Within ωB97M-V/C-PCM//B3LYP-D4 with no outer waters, the reaction [B(H3SiO4)(OH)2] + H4SiO4 ⇌ [B(H3SiO4)2(OH)] + H2O in aqueous solution (ligand, in any protonation state: silicate) (remark: not checked against measurements, and ωB97M-V/SMD's mean absolute error on binding constants is 9.3 log units) is found to have a log K at 25 °C of -1.9.